{"formula": "gaseous WOCl4(AsH3)", "case": "name: (arsine)tetrachlorooxotungsten", "xc": "ωB97M-V//ωB97X-D3(BJ)", "remark": "not checked against measurements", "vertical ionization potential [eV]": 10.38, "E(neutral) − E(anion) with both at the neutral equilibrium geometry [eV]": 3.41, "negative-ion vertical detachment energy [eV]": 3.90}
{"formula": "amorphous In-Ga-Zn oxide (In:Ga:Zn = 1:3:6)", "case": "Ga atom (bonded to 4 O; 2.82 Å from the defect) at interstitial H (charge -1; as a hydroxyl; nearest metals Zn at 2.5 Å, Zn at 2.6 Å, Zn at 2.7 Å, Ga at 2.8 Å and Ga at 2.8 Å)", "xc": "r2SCAN", "remark": "not checked against measurements; a learned potential made the glass; metals trap two of the electrons, and in HSE06 such forms are almost never as stable as charge +1; without the cell's charged background, about 0.2 eV higher per unit of positive charge; with the core hole its sign may differ", "Ga 1s binding energy shift without final-state effects, relative to the Ga average in the defect-free film [eV]": 0.33, "initial-state Ga 1s core-level binding energy shift relative to the same atom in the defect-free structure [eV]": 0.06}
{"formula": "polar orthorhombic (Pca21) Hf0.5Zr0.5O2 with Y on 6.25% of the cation sites and compensating vacancies on 1.56% of the O sites", "case": "stress-free, one quasi-random Hf15Zr15Y2O63 cell", "xc": "r²SCAN+rVV10", "V/N_cation [Å3]": 33.86, "average anion off-centring along the polar direction, relative to the fluorite sites [Å]": 0.272}
{"formula": "O3 adsorbed on amorphous SiO2 with 2.1 OSiMe3 and 2.1 OH per nm²", "case": "coverage 0.69 per nm², intact", "xc": "ωB97M-V//r²SCAN+rVV10", "remark": "not checked against measurements; one small patch, and a learned potential made the glass; the surface is metastable, as it has a lower form; at best metastable, as a reacted form is lower in r2SCAN+rVV10", "adsorption energy, negative when adsorption is favourable [eV]": -0.28}
{"formula": "NbSi2", "sg": "P6222", "case": "off-center O on Si's site", "xc": "r²SCAN + defect scattering theory", "remark": "not checked against measurements", "orientationally averaged specific residual resistivity (dilute limit) [μΩ cm per at.%]": 73.3, "specific residual resistivity along the a axis (dilute limit) [μΩ cm per at.%]": 77.7, "residual resistivity increase per at.% of defects along [001], dilute limit [μΩ cm per at.%]": 64.6}
{"formula": "amorphous In-Ga-Zn oxide (In:Ga:Zn = 5:1:6)", "case": "Zn atom (bonded to 4 O at 1.94 to 2.07 Å), defect-free, quenched sample 3", "xc": "HSE06 on r²SCAN geometries", "remark": "such values missed their lab check; a learned potential made the glass", "⁶⁷Zn quadrupole coupling constant (C_Q) [MHz]": 15.9}
{"formula": "gaseous MnBr(CO)4⁻", "case": "anion of: bromotetracarbonylmanganese", "xc": "ωB97M-V//ωB97X-D3(BJ)", "ground-state spin multiplicity (2S + 1)": 2}
{"formula": "a free-standing (0001) film of 8 cation layers cut from α (corundum, R-3c) Al2O3", "case": "indexed on a 4.8 × 4.8 × 13.0 Å cell, with 1 × (O added as a peroxide) on each face per 20 Å² cell", "xc": "r²SCAN+rVV10", "remark": "not checked against measurements", "surface energy γ (mean of both faces, relative to the crystal and free O2 at 0 K) [J m⁻²]": 2.75, "energy relative to bulk corundum (α phase, R-3c) and isolated O2 at 0 K [meV per cation]": 419.4, "chemisorption energy per O from O2 as a peroxo species on the bare film (negative when favoured) [eV]": 0.733, "magnitude of the vacuum-level offset between the two faces [eV]": 0.00, "change in ionization potential relative to the bare film (from the bulk VBM, averaged over both surfaces) [eV]": 0.82}
{"formula": "C", "sg": "Fd-3m", "case": "recoiling C atom, bonded to 4 C, 184-atom cell at 0 K, kicked along [-1 0.19 0], 47° from pointing at a bonded neighbour, on a line that passes 0.7 Å from the C atom 3.5 Å ahead, one trajectory after a recoil of 35.7 eV", "xc": "PBEsol on r²SCAN geometries", "remark": "not checked against measurements", "highest potential energy of any trajectory frame, referenced to the ideal crystal [eV]": 27.41}
{"formula": "the gas-phase reaction AuMe3(PH3) → AuMe3 + PH3", "xc": "a collision-limit estimate on r²SCAN-D4//PBE0-D3(BJ)", "remark": "not checked against measurements", "maximum possible log10 k∞ at 200 °C, k∞ in s⁻¹": 4.5, "maximum possible log10 k∞ at 300 °C, k∞ in s⁻¹": 6.8, "maximum possible log10 k∞ at 400 °C, k∞ in s⁻¹": 8.4}
{"formula": "pseudomorphic Ag on bare ZrN(100)", "xc": "r²SCAN+rVV10", "ε∥ vs. own fcc (100) (+ tensile, − compressive) [%]": 12.3, "equi-biaxial in-plane strain referenced to volume-matched bcc (100) (positive = tensile) [%]": 0.0}
{"formula": "hydrogenated a-SiC containing 42 atom % H (Si40C44H60 supercell)", "case": "reaction Si-H + H2O → Si-OH + H2 of one molecule with one Si-H bond, at one 1.49 Å bond picked for a low transition state, with the attacked Si bonded to H at 1.49, C at 1.86, C at 1.90 and C at 1.92 Å, and the leaving H to 1 Si", "xc": "transition-state theory on r²SCAN+rVV10", "remark": "not checked against measurements; the glass is a bond-switching model; may be several orders of magnitude too high; no tunnelling or back reaction", "log10 of the reaction rate constant k in s⁻¹ at 25 °C, starting from the molecular precursor state beside the bond": -14.2, "log₁₀ of the pseudo-first-order rate constant per bond in s⁻¹, in equilibrium with gas at 1 bar and 25 °C": -14.4}
{"formula": "Ni3Si", "sg": "Pm-3m", "case": "O trapped at a vacancy of Si, O next to 4 Ni", "xc": "r2SCAN", "QTAIM atomic charge q(O) [e]": -0.94, "oxygen atomic volume V from Bader partitioning [Å3]": 9.0}
{"formula": "beta-silicon nitride", "case": "nearest-neighbor Mg_Si–Vac_N pair, charge +1, Cs symmetry", "xc": "HSE06 at r²SCAN's lattice", "average Mg–N bond length over 3 bonds to the defect Mg [Å]": 1.908}
{"formula": "GaN (wurtzite), Sc content 25% of cation sites", "case": "(0001) film at -1% biaxial strain, one quasi-random Ga36Sc12N48 cell, single domain", "xc": "PBEsol", "remark": "the same calculation in r2SCAN+rVV10 missed its lab check", "piezoelectric strain coefficient d33,f of a clamped thin film, normal to the film plane [pm/V]": 4.29}
{"formula": "a-HfO2 with a surface OH coverage of 6.7 per nm²", "case": "reaction [C2H3O2]* + Hf(NEtMe)4 → NEtMe* + [C2H3O2]Hf(NEtMe)3* (Hf(NEtMe)4 = tetrakis(ethylmethylamido)hafnium) at a full inhibitor layer of acetic acid (bound by AcOH + OH* → C2H3O2* + H2O; 6.7 per nm²), less one molecule per cell,, 1.19 nm² cell", "xc": "ωB97M-V//r²SCAN+rVV10", "remark": "not checked against measurements; one patch of a glass that a learned potential made", "ΔEr for forming the adsorbed products from the non-interacting reactants [eV]": 0.32}
{"formula": "paratellurite (tellurium dioxide)", "case": "In_Te center", "xc": "r²SCAN with HSE06 band edges", "remark": "a further charge may be stable", "highest stable charge state [e]": -1, "lowest value of q among the stable charge states [e]": -3}
{"formula": "isolated neutral C–Mg atom pair", "case": "lowest electronic state found, head-on collision, by centre-of-mass energy", "xc": "scalar-relativistic PBE0", "remark": "not checked against measurements", "distance of closest approach at 1000 eV [Å]": 0.2703, "distance of closest approach at 3000 eV [Å]": 0.1469}
{"formula": "gallium phosphide", "case": "H_P center, neutral, H relaxed off the site, like an interstitial beside a vacancy", "xc": "PBEsol (partly with r²SCAN force constants) + T-matrix and Boltzmann transport", "remark": "the same calculation in r2SCAN missed its lab check", "κL at 300 K with 1 × 10¹⁷ defects/cm³ [W m-1 K-1]": 96.2, "lattice thermal conductivity (LTC) with 1 × 10^18 defects/cm^3 at T = 300 K [W m-1 K-1]": 90.2, "lattice thermal conductivity (LTC) with 1 × 10^19 defects/cm^3 at T = 300 K [W m-1 K-1]": 64.8, "lattice thermal conductivity at 300 K for a defect concentration of 1 × 10²⁰ cm⁻³ [W m-1 K-1]": 30.3, "κph (T = 300 K, n_def = 1 × 10²¹ cm⁻³) [W m-1 K-1]": 12.1}
{"formula": "a Si dangling bond (backed by three Si) near the interface of HfO2/SiO2 on Si(001)", "case": "0.6 Å into the Si from interface 4, the lower (001) face of Si against SiO2, total charge 0, reaction: Si-H + H2O → Si-OH + H2", "xc": "HISS", "remark": "one path at one site in one model; an end point may not be fully relaxed; the path dips below its start; the products have a lower arrangement; not checked against measurements", "total-energy change from initial to final state [eV]": -0.09}
{"formula": "clean tungsten (110) surface", "case": "reaction HfCl4 → HfCl3* + Cl* at a full inhibitor layer of butanethiol (bound by BuSH → C4H9* + S* + ½ H2; 2.7 per nm²), 1.48 nm² cell", "xc": "r²SCAN+rVV10", "remark": "not checked against measurements; the inhibitors move aside, over an unknown barrier; the top may be a constrained point on the way into the layer", "transition-state energy relative to the separated reactants [eV]": -0.37, "ΔETS = ETS(with inhibitor) − ETS(without inhibitor), best site on each surface [eV]": 2.65}
{"formula": "a-InGaZnO (In:Ga:Zn = 2:1:2)", "case": "Ga atom (neighbours O at 1.84, 1.85, 1.88 and 1.90 Å; nearest metal Zn at 2.89 Å; 3.3 Å from the defect) at an O vacancy (charge +2; the missing O was bonded to 2 In, 1 Ga and 1 Zn; nearest metals Zn at 1.9 Å, Ga at 2.0 Å, In at 2.4 Å, In at 2.6 Å and Ga at 3.3 Å)", "xc": "r²SCAN ΔSCF", "remark": "not checked against measurements; a learned potential made the glass; without the cell's charged background, about 0.2 eV higher per unit of positive charge", "Ga 2p core-level shift (CLS) from the mean Ga binding energy in the pristine film [eV]": 0.36}
{"formula": "hcp Ru(0001) / fluorite PtAl2(110) junction", "case": "listed from the bottom up, matched at 15:4 surface cells, strained by up to 1.5%, close-packed rows parallel", "xc": "PBEsol", "remark": "the same calculation in r2SCAN missed its lab check; an idealized interface; a lower structure may exist", "work of adhesion between the lower Ru and the upper PtAl2 [J m⁻²]": 4.17}
{"formula": "L12 ScRh3", "case": "r2SCAN structure", "xc": "HSE06", "G/A (ballistic) across (001) [×10¹⁵ S/m²]": 0.964, "G/A (ballistic) across (110) [×10¹⁵ S/m²]": 0.948, "G/A (ballistic) across (111) [×10¹⁵ S/m²]": 0.958}